Cl substituting for Al at the Σ3 (112)[1-10] symmetric tilt grain boundary in CsCl-type RuAl, 4.59 solute atoms per nm² by LAK + Landauer transport (remark: the same calculation in r2SCAN missed its lab check on pure metals' clean boundaries; may not be converged) → increase in resistance-area product over the clean boundary 0.767 fΩ m², Sharvin-corrected specific resistance 1.46 fΩ m², R̄ 66.6 %, Landauer conductance per unit area 0.4553 ×10¹⁵ S/m²
a-InZnO (In:Zn = 5:1), O atom (bonded to 3 In and 1 Zn; 2.71 Å from the defect) at an O vacancy holding two H (charge 0; as two H on metals; the missing O was bonded to 3 In; nearest metals In at 2.0 Å, In at 2.1 Å, In at 2.3 Å, In at 2.8 Å and In at 3.3 Å) by r²SCAN (remark: such values missed their lab check; a learned potential made the glass) → ¹⁷O QCC (C_Q) -1.46 MHz, η (EFG) 0.36
6-cation-layer unsupported (001) slab of anatase TiO2 (space group I41/amd), 2×2 cell, with 6 HF taken up on each face per 57 Å² cell by r2SCAN on r2SCAN+rVV10 geometries (remark: not checked against measurements; some molecules are loosely bound and turn easily; sensitive to the arrangement of H) → unsigned vacuum potential jump ΔV_vac between opposite faces 0.00 eV
conversion of adsorbed CHCHCHCHCCHC and adsorbed oxygen into adsorbed CCHCHCHCCHC and adsorbed OH on Ir(111) by optB88-vdW//rev-vdW-DF2 (remark: the same calculation in rev-vdW-DF2 missed its lab check) → E_a relative to separately adsorbed reactants 1.59 eV
a single Cu adatom at a close-packed step, with Co in every second site of its edge, of Cu(100) by RPBE (remark: the same calculation in r2SCAN+rVV10 missed its lab check on barriers; the added element's arrangement is assumed) → upper-terrace diffusion barrier (hopping) 0.500 eV, migration barrier along the step bottom, by hopping 0.297 eV, hopping barrier for interlayer transport down the step, measured from the upper-edge site 0.655 eV, Ehrlich–Schwoebel barrier for hopping (step-descent saddle energy minus terrace saddle energy) 0.120 eV, step-descent barrier by exchange, from the upper step edge 0.487 eV, ESB for descent by exchange (descent transition state relative to terrace transition state) -0.047 eV
perovskite-type SrTiO3 in which zirconium replaces 1 of the titanium atoms in 4 formula units, stress-free, space group P1, pseudocubic axes a ≤ b ≤ c by PBEsol (remark: not checked against measurements; the cell is polar, so this may be a frozen ferroelectric's response; omits the quantum motion that keeps real SrTiO3 non-polar; includes local shifts around the defects) → ionic polarization calculated from formal charges 14.5 μC/cm2
fragmentation of gas-phase Mo(C2H4)(CO)5⁺ to CO⁺ and neutral Mo(C2H4)(CO)4 by ωB97M-V//ωB97X-D3(BJ) (remark: not checked against measurements; far from the other functionals) → energy change on dissociation at 0 K 8.15 eV
In-Ga-Zn oxide (amorphous, 4:1:1 metal atomic ratio), O atom (bonded to 2 In and 1 Ga; 2.95 Å from the defect) at interstitial H (charge -1; as a hydroxyl; nearest metals In at 2.3 Å, Zn at 2.4 Å, In at 2.6 Å, In at 2.7 Å and In at 3.4 Å) by HSE06 on r2SCAN geometries (remark: such values missed their lab check; a learned potential made the glass; it may ionize in a larger cell; metals trap two of the electrons, and in HSE06 such forms are almost never as stable as charge +1; includes a lasting rearrangement of the glass) → ¹⁷O QCC (C_Q) 3.66 MHz
isolated system of one neutral nitrogen atom and one neutral silver atom, lowest electronic state found, classical scattering by the repulsive part of the potential, by centre-of-mass energy by scalar-relativistic LDA (remark: not checked against measurements) → transport cross-section σ_tr at E = 100 eV 2.56 Å², transport cross-section σ_tr at E = 300 eV 1.54 Å², transport cross-section σ_tr at E = 1000 eV 0.782 Å², transport cross-section σ_tr at E = 3000 eV 0.350 Å²
an isolated pair of neutral Xe and La atoms, lowest electronic state found, relative to the separate atoms by scalar-relativistic Hartree-Fock (remark: not checked against measurements) → pair potential V(r) at r = 0.35 Å 10774.0 eV, pair potential V(r) at r = 0.4 Å 7444.1 eV, pair potential V(r) at r = 0.45 Å 5323.6 eV, pair potential V(r) at r = 0.5 Å 3847.5 eV, pair potential V(r) at r = 0.6 Å 2120.9 eV, pair potential V(r) at r = 0.7 Å 1301.0 eV
adsorbed Al(CH3)F2 on Mo(111) by rev-vdW-DF2 (remark: this method missed its lab check) → chemisorption or physisorption energy (negative if bound) -3.02 eV, energy of formation from Al(s), CH4(g), HF(g) and H2(g) -5.07 eV
LaOs2Si2 [I4/mmm], (100) top surface, current along [010], single crystal with fully diffuse surfaces by r2SCAN + a Boltzmann size-effect model (remark: not checked against measurements; its bulk resistivity comes from a calculation that missed its lab check) → ρ_film (5 nm, 295 K) 46.1 μΩ cm, ρ_film (10 nm, 295 K) 37.0 μΩ cm, ρ_film (20 nm, 295 K) 31.8 μΩ cm